reconstructed hydroxylated tetragonal SrTiO3(001) with SrO termination, μ2-OH bridging two Sr plus lattice OH, after adsorption of 0.8 HCl/nm² (1.21 nm² cell) was studied in r2SCAN+rVV10 (remark: a rebuilt layer, which a real surface needn't reach; from a provisional projection), where its ⟨ICOHP⟩ of intact Sr–O back bonds, before modification, surface Sr sites taking up 1 added Cl equals -0.76 eV and its mean ICOHP of remaining strontium–oxygen back bonds after the modification at surface Sr attached to 1 added Cl equals -0.71 eV.